Computed values

Q: What does HSE12s give for YHfAg4 [#65]?
A: The density of states N(E) averaged over approximately EF ± 0.2 eV is 0.252 states/eV per atom.

Q: What does BEEF-vdW give for B2 TiAl [Pm-3m]?
A: The density of states N(E) averaged over approximately EF ± 0.2 eV is 1.160 states/eV per atom, the ⟨vF⟩ is 2.680 10⁵ m/s and the relative total energy (P4/mmm phase taken as zero) is 140.4 meV/atom.